Calculated properties

1. gas-phase dissociative ionization e⁻ + GaEtCl2 → GaEtCl⁺ + Cl + 2 e⁻: CCSD(T)//ωB97X-D3(BJ) (remark: not checked against measurements) thermodynamic energy threshold E_thr at 0 K 11.28 eV
2. gas-phase DEA reaction SnFCl + e⁻ → SnF + Cl⁻: B2GP-PLYP-D3(BJ)//ωB97X-D3(BJ) (remark: not checked against measurements) thermodynamic energy threshold E_thr at 0 K 0.51 eV